Simulation summary

## (0001)-oriented wurtzite AlN between shorted (111)-oriented platinum electrodes, 10 cation planes in the film, lattice mismatch taken up by straining the fcc platinum, sharp-interface monodomain model
RPBE on r²SCAN+rVV10 geometries results
remark: not checked against measurements; an electrode reconstructed
E_z in the film (+z along the out-of-plane polarization): 0.1 MV/cm

## MFM capacitor at 0 V (ferroelectric: tetragonal P4mm PbTiO3 (001), both electrodes: Pt (001)), 17-cation-layer film, TiO2 termination, biaxial epitaxial strain of -2%, fcc-Pt strained to the film lattice, abrupt monodomain model
TASK on r²SCAN+rVV10 geometries results
remark: not checked against measurements
E_z in the film (+z along the out-of-plane polarization): 0.4 MV/cm

## MFM capacitor at 0 V (ferroelectric: tetragonal P4mm PbZr0.5Ti0.5O3 (001), both electrodes: Cu (001)), 17 cation planes thick, ending in PbO, ordered alloy, fcc Cu strained to fit the film, single domain
LDA on r²SCAN+rVV10 geometries results
remark: not checked against measurements; an interface reacted
E_z in the film (+z along the out-of-plane polarization): -0.4 MV/cm

## MFM capacitor at 0 V (ferroelectric: tetragonal P4mm BaTiO3 (001), both electrodes: Cr (001)), 16 cation planes thick, ending in TiO2 below and BaO above, bcc Cr strained to fit the film, single domain, polarized away from the top interface
PBEsol on r²SCAN+rVV10 geometries results
remark: not checked against measurements; an interface reacted; carriers spilled into the film in r2SCAN+rVV10, so barriers and fields reflect a pinned band edge, not the interface
E_z in the film (+z along the out-of-plane polarization): 1.5 MV/cm

## Pca2_1 Hf0.5Zr0.5O2(001) ferroelectric capacitor with Si-terminated CoSi2(001) electrodes under short-circuit boundary conditions, 8 cation planes across the film, ordered alloy configuration, misfit taken up by straining the fluorite-type CoSi2, abrupt single-domain approximation, P measured from cubic fluorite
r²SCAN+rVV10 results
remark: not checked against measurements; the electrode is strained by up to 5.1%
E_z in the film (+z along the out-of-plane polarization): -0.6 MV/cm

## short-circuited Ru(0001)/ZrO2(111)/Ru(0001) capacitor with a polar Pca2_1 film, 6 cation layers thick, hcp Ru strained to match the film, abrupt interfaces, single domain, polarization relative to cubic fluorite
PBEsol on r²SCAN+rVV10 geometries results
remark: not checked against measurements
E_z in the film (+z along the out-of-plane polarization): 1.3 MV/cm

## shorted thin-film capacitor of wurtzite-structured GaN(0001) with Zr-terminated ZrN(111) as top and bottom electrodes, 8 cation monolayers, single-domain state, abrupt contacts to rs-ZrN strained onto the film
r²SCAN+rVV10 results
remark: not checked against measurements; carriers spilled into the film in r2SCAN+rVV10, so barriers and fields reflect a pinned band edge, not the interface
E_z in the film (+z along the out-of-plane polarization): 10.2 MV/cm

## short-circuited Mo(110)/HfO2(001)/Mo(110) capacitor with a polar Pca2_1 film, 6 cation layers thick, bcc Mo strained to match the film, single domain with abrupt interfaces, polarization relative to cubic fluorite
RPBE on r²SCAN+rVV10 geometries results
remark: not checked against measurements; the film is so thin that its interfaces distort its middle
E_z in the film (+z along the out-of-plane polarization): 1.5 MV/cm

## tetragonal BaTiO3(001) film (space group P4mm) between two short-circuited RuO2-terminated SrRuO3(001) electrodes, 17 cation planes thick, ending in BaO, cubic perovskite SrRuO3 strained to fit the film, abrupt single-domain model, with La in place of all the outermost cations at its top interface, polarized away from the top interface, reached by spontaneous reversal from the opposite polarity
r²SCAN+rVV10 results
remark: not checked against measurements; sensitive to spin; a band edge is near the Fermi level in r2SCAN+rVV10, so carriers may spill into the film
E_z in the film (+z along the out-of-plane polarization): -0.7 MV/cm

## shorted thin-film capacitor of wurtzite-structured Al0.67Sc0.33N(0001) with V-terminated VN(111) as top and bottom electrodes, 8-cation-layer film, minority cations ordered in zigzag chains, NaCl-type VN electrodes strained to the film's lattice, monodomain, sharp interfaces
r²SCAN+rVV10 results
remark: not checked against measurements; an electrode reconstructed
E_z in the film (+z along the out-of-plane polarization): 4.6 MV/cm

## a shorted capacitor of polar (Pca21) ZrO2 (111) between Mo(111) electrodes, 6 cation planes thick, bcc Mo strained to fit the film, abrupt single-domain model, polarization counted from cubic fluorite
TASK on r²SCAN+rVV10 geometries results
remark: not checked against measurements; the electrode is strained by up to 6.8%
E_z in the film (+z along the out-of-plane polarization): 2.8 MV/cm

## a shorted capacitor of polar (Pca21) Hf0.5Zr0.5O2 (001) between W(110) electrodes, 8 cation planes thick, ordered alloy, bcc W strained to fit the film, abrupt single-domain model, polarization counted from cubic fluorite, with 1/2 O added and 1/2 H added for each outermost cation at its top interface, polarized away from the top interface
TASK on r²SCAN+rVV10 geometries results
remark: not checked against measurements
E_z in the film (+z along the out-of-plane polarization): 1.1 MV/cm

## a shorted capacitor of tetragonal (P4mm) BaTiO3 (001) between SrO-ended SrMoO3(001) electrodes, 17 cation planes thick, ending in TiO2, cubic perovskite SrMoO3 strained to fit the film, abrupt single-domain model
r²SCAN+rVV10 results
remark: not checked against measurements; carriers spilled into the film in r2SCAN+rVV10, so barriers and fields reflect a pinned band edge, not the interface
E_z in the film (+z along the out-of-plane polarization): -1.5 MV/cm

## (0001)-oriented wurtzite Al0.75Sc0.25N between shorted (111)-oriented chromium electrodes, 8 cation layers thick, ordered alloy with zigzag minority-cation chains, bcc Cr strained to match the film, abrupt interfaces, single domain
LDA on r²SCAN+rVV10 geometries results
remark: not checked against measurements; the electrode is strained by up to 7.1%; an electrode reconstructed; sensitive to spin
E_z in the film (+z along the out-of-plane polarization): 0.2 MV/cm

## a shorted capacitor of wurtzite Al0.67Sc0.33N (0001) on Ti-ended TiN(111) and under Al(111), 8 cation planes thick, ordered alloy with zigzag chains of the rarer cation, rock-salt TiN and fcc Al strained to fit the film, abrupt single-domain model, polarized toward the top interface
TASK on r²SCAN+rVV10 geometries results
remark: not checked against measurements; the bottom electrode is strained by up to 5.6%
E_z in the film (+z along the out-of-plane polarization): 3.6 MV/cm

## short-circuited Hf(0001)/Hf0.5Zr0.5O2(001)/Hf(0001) capacitor with a polar Pca2_1 film, 8 cation layers, ordered alloy, hcp Hf strained to match the film, abrupt interfaces, single domain, polarization referenced to cubic fluorite
TASK on r²SCAN+rVV10 geometries results
remark: not checked against measurements; the electrode is strained by up to 5.1%
E_z in the film (+z along the out-of-plane polarization): 2.2 MV/cm

## FE BaTiO3 (tetragonal, P4mm, (001) orientation) contacted on both sides by TiN(001) electrodes shorted together, 17 cation planes thick, ending in BaO, rock-salt TiN strained to fit the film, abrupt single-domain model
LDA on r²SCAN+rVV10 geometries results
remark: not checked against measurements; the electrode is strained by up to 6.1%; carriers spilled into the film in r2SCAN+rVV10, so barriers and fields reflect a pinned band edge, not the interface
E_z in the film (+z along the out-of-plane polarization): 1.5 MV/cm

## (0001)-oriented WZ AlN between two shorted SrRuO3(001) electrodes terminated by SrO planes, film thickness 8 cation planes, cubic perovskite SrRuO3 electrodes strained to the film, sharp interfaces, single domain
r²SCAN+rVV10 results
remark: not checked against measurements; an electrode reconstructed; carriers spilled into the film in r2SCAN+rVV10, so barriers and fields reflect a pinned band edge, not the interface
E_z in the film (+z along the out-of-plane polarization): -29.2 MV/cm

## short-circuited Ru(0001)/Hf0.5Zr0.5O2(111)/Ru(0001) capacitor with a polar Pca2_1 film, ordered alloy, 6 cation layers thick, Ru (hcp) strained to the film's in-plane lattice, single up-polarized domain, abrupt interfaces, polarization zero at cubic fluorite, top interface enriched by 1/2 N per topmost cation
RPBE on r²SCAN+rVV10 geometries results
remark: not checked against measurements
E_z in the film (+z along the out-of-plane polarization): 1.8 MV/cm

## short-circuited Mo(110)/Hf0.5Zr0.5O2(001)/Mo(110) capacitor with a polar Pca2_1 film, abrupt-interface single-domain slab with 8 cation planes, ordered cation arrangement, film lattice imposed in plane on bcc Mo, zero of polarization at cubic fluorite, 1/2 F inserted at the top interface per topmost cation, P toward the top electrode
TASK on r²SCAN+rVV10 geometries results
remark: not checked against measurements
E_z in the film (+z along the out-of-plane polarization): 0.6 MV/cm

## a shorted capacitor of wurtzite Al0.75Sc0.25N (0001) between Zr-ended ZrB2(0001) electrodes, 8 cation planes thick, ordered alloy with zigzag chains of the rarer cation, AlB2-type ZrB2 strained to fit the film, abrupt single-domain model
RPBE on r²SCAN+rVV10 geometries results
remark: not checked against measurements; carriers spilled into the film in r2SCAN+rVV10, so barriers and fields reflect a pinned band edge, not the interface
E_z in the film (+z along the out-of-plane polarization): 10.3 MV/cm

## (0001)-oriented wurtzite Al0.67Sc0.33N between shorted (110)-oriented molybdenum electrodes, 8 cation planes thick, ordered alloy with zigzag chains of the rarer cation, bcc Mo strained to fit the film, abrupt single-domain model, with 2/3 N added for each outermost cation at its top interface, polarized toward the top interface
RPBE on r²SCAN+rVV10 geometries results
remark: not checked against measurements
E_z in the film (+z along the out-of-plane polarization): 3.1 MV/cm

## short-circuited WN(0001)/ZrO2(111)/WN(0001) capacitor with a polar Pca2_1 film and N-terminated electrodes, 6 cation layers, mismatch taken up by straining the NiAs-type WN, abrupt interfaces, no domain walls, P = 0 taken at cubic fluorite
r²SCAN+rVV10 results
remark: not checked against measurements; an electrode reconstructed
E_z in the film (+z along the out-of-plane polarization): -6.2 MV/cm

## MFM capacitor at 0 V (ferroelectric: tetragonal P4mm KNbO3 (001), both electrodes: Al (001)), 16 cation planes thick, ending in NbO2 below and KO above, fcc Al strained to fit the film, abrupt single-domain model, polarized toward the top interface
LDA on r²SCAN+rVV10 geometries results
remark: not checked against measurements; an electrode reconstructed; sensitive to the k-mesh; carriers spilled into the film in r2SCAN+rVV10, so barriers and fields reflect a pinned band edge, not the interface
E_z in the film (+z along the out-of-plane polarization): 0.3 MV/cm

## shorted thin-film capacitor of wurtzite-structured GaN(0001) with Ti-terminated TiC(111) as top and bottom electrodes, 8 cation monolayers, single-domain state, abrupt contacts to rs-TiC strained onto the film
r²SCAN+rVV10 results
remark: not checked against measurements; a band edge is near the Fermi level in r2SCAN+rVV10, so carriers may spill into the film
E_z in the film (+z along the out-of-plane polarization): 5.2 MV/cm

## MFM capacitor of o-phase (Pca21) Hf0.5Zr0.5O2 (001) with its TaN(001) top and bottom electrodes shorted, cation-ordered monodomain film of 8 cation layers, rocksalt TaN electrodes strained to the film lattice, sharp interfaces, P relative to cubic fluorite
RPBE on r²SCAN+rVV10 geometries results
remark: not checked against measurements; the electrode is strained by up to 6.9%
E_z in the film (+z along the out-of-plane polarization): -1.5 MV/cm

## a shorted capacitor of tetragonal (P4mm) BaTiO3 (001) between Pd(001) electrodes, 16 cation planes thick, ending in TiO2 below and BaO above, fcc Pd strained to fit the film, abrupt single-domain model, polarized toward the top interface, reached by spontaneous reversal from the opposite polarity
PBEsol on r²SCAN+rVV10 geometries results
remark: not checked against measurements
E_z in the film (+z along the out-of-plane polarization): 0.5 MV/cm

## MFM capacitor at 0 V (ferroelectric: tetragonal P4mm BaTiO3 (001), both electrodes: Pt (001)), 21 cation planes thick, ending in TiO2, fcc Pt strained to fit the film, abrupt single-domain model
PBEsol on r²SCAN+rVV10 geometries results
remark: not checked against measurements; carriers spilled into the film in r2SCAN+rVV10, so barriers and fields reflect a pinned band edge, not the interface
E_z in the film (+z along the out-of-plane polarization): -1.3 MV/cm

## tetragonal PbTiO3(001) film (space group P4mm) between two short-circuited SrO-terminated SrRuO3(001) electrodes, 17 cation layers, TiO2-terminated, -1% biaxial strain, cubic perovskite SrRuO3 strained to match the film, abrupt interfaces, single domain
LDA on r²SCAN+rVV10 geometries results
remark: not checked against measurements; sensitive to spin; carriers spilled into the film in r2SCAN+rVV10, so barriers and fields reflect a pinned band edge, not the interface
E_z in the film (+z along the out-of-plane polarization): -4.4 MV/cm

## (0001)-oriented wurtzite AlN between shorted (110)-oriented tungsten electrodes, single-domain slab with 8 cation planes, bcc tungsten strained to fit it, atomically abrupt interfaces
r²SCAN+rVV10 results
remark: not checked against measurements
E_z in the film (+z along the out-of-plane polarization): 4.9 MV/cm

## a shorted capacitor of polar (Pca21) Hf0.5Zr0.5O2 (001) between V(110) electrodes, 8 cation planes thick, ordered alloy, bcc V strained to fit the film, abrupt single-domain model, polarization counted from cubic fluorite
RPBE on r²SCAN+rVV10 geometries results
remark: not checked against measurements
E_z in the film (+z along the out-of-plane polarization): -2.5 MV/cm

## a shorted capacitor of polar (Pca21) Hf0.5Zr0.5O2 (001) between Ti-ended TiN(111) electrodes, 8 cation planes thick, ordered alloy, at -1% biaxial strain, rock-salt TiN strained to fit the film, abrupt single-domain model, polarization counted from cubic fluorite
r²SCAN+rVV10 results
remark: not checked against measurements
E_z in the film (+z along the out-of-plane polarization): -0.7 MV/cm